DFT results

* (110)-oriented thortveitite-type Sc$_2$Ge$_2$O$_7$ surface, 15.4 Å slab: DFT-PBEsol electron affinity 3.29 eV
* PdNiGe (P4/nmm), molybdenum-for-palladium substitution, with 25% molybdenum: DFT (LDA) density of states within about 0.4 eV of the Fermi level 0.636 states/eV per atom
* Au$_2$Ag$_5$Al (Pbam): r²SCAN+D3(BJ) density of states within about 0.4 eV of the Fermi level 0.268 states/eV per atom
* Sc$_4$GeAsTe$_2$ (P2/m), aluminum-for-arsenic substitution, 1/4 substitution: DFT (LDA) density of states within about 0.4 eV of the Fermi level 0.355 states/eV per atom
* Mg3Y4Ru2 (P2/m), (110) surface, 13.6 Å film: SG4 (remark: doubtful: it includes the strain energy of another functional's geometry) surface energy 1.30 J/m2
* beta-CsBiS2 (P21/c), neutral S vacancy (6-fold site), 32-atom cell, from the pure elements: AM05 (remark: doubtful: it includes the strain energy of another functional's geometry) defect formation energy 1.47 eV
* (100)-oriented Cu$_2$Ge$_3$O$_8$ surface (C2/m), 9.6 Å slab: DFT-HSE06 (remark: not the ground state) electron affinity 4.61 eV
* HfTeHI (R3m), sheet, 2 layers: SCAN mean electron mass 1.41 m_e
* FrNaH$_2$ (P4/nmm), neutral hydrogen self-interstitial, vs. pure elements, 32 atoms/cell: AM05 (remark: doubtful: it includes the strain energy of another functional's geometry) defect formation energy 2.16 eV
* LaAu$_3$In$_4$ (P4/mmm), platinum-for-gold substitution (5-fold site), 1/12 substitution: r²SCAN+SOC density of states within about 0.4 eV of the Fermi level 0.415 states/eV per atom
* (110)-oriented BaInTaO$_5$ surface (C2/c), 11.0 Å slab: vdW-DF3-opt1 electron affinity 2.86 eV
* Sr$_2$SnO$_4$ (P4$_2$/ncm), molybdenum-for-tin substitution, 1/4 substitution: DFT-PBEsol net spin moment of the cell 2 μB
* NaMg$_7$C$_{12}$ (C2/m), closely spaced impurity pair: DFT-r2SCAN (remark: doubtful) net spin moment of the cell 2 μB, interaction energy of the pair (negative for attraction) -0.092 eV
* orthorhombic SiSe2 (Ibam), Ir substituting for Si, 1 in 12: optPBE-vdW net spin moment of the cell 1 μB, largest spin moment on one atom 0.406 μB
* D88 Zr$_5$Si$_3$, cadmium-for-zirconium substitution (15-fold site), 1/20 substitution: DFT-r2SCAN density of states within about 0.4 eV of the Fermi level 0.497 states/eV per atom
* Rb$_2$KNbO$_4$ (I-42m), barium-for-potassium substitution, 1/4 substitution: r²SCAN+rVV10 substitution energy -0.34 eV
* (010)-oriented Mg$_2$ZnO$_3$ surface (Ama2), 4.0 Å slab: DFT-r2SCAN surface energy 0.98 J/m2
* (001)-oriented In$_3$BiSe surface (P2$_1$/m), 9.6 Å slab: HISS+SOC (remark: doubtful: it includes the strain energy of another functional's geometry) surface energy 0.40 J/m2
* Sc$_3$InAl$_2$N$_6$ (Cm), neutral antisite aluminum on the scandium sublattice (site 3 of 3), vs. pure elements, 36 atoms/cell: PET-OMat-S (machine-learned potential) defect formation energy 1.93 eV
* Ba2HgAsSb (P-1), neutral Ba vacancy (3-fold site), 30-atom cell, from the pure elements: SevenNet-0 (machine-learned potential) defect formation energy 3.38 eV
* Ca$_2$RhPd$_3$Ge$_4$ (P-4m2), neutral rhodium self-interstitial, calculated in a cell of 40 atoms: DFT-HSE06 density of states within about 0.4 eV of the Fermi level 0.352 states/eV per atom
* CaIrB (C2/m): PET-OMAD-S (machine-learned potential) (remark: doubtful) shear modulus (Hill average) 25.94 GPa, Young's modulus (Hill average) 72.12 GPa, Poisson's ratio (Hill average) 0.390, longitudinal speed of sound in a polycrystal 4.328 km/s, transverse speed of sound in a polycrystal 1.839 km/s, elastic Debye temperature 238.2 K
* HgZn$_3$Te$_4$ (Pmm2), neutral tellurium self-interstitial, vs. pure elements, 32 atoms/cell: PET-MAD-S 1.6 (machine-learned potential) defect formation energy 2.43 eV
* InGa$_2$As$_2$Sb (I-4m2), silicon-for-gallium substitution, 1/10 substitution: DFT-PBEsol theoretical gap between filled and empty levels 0.000 eV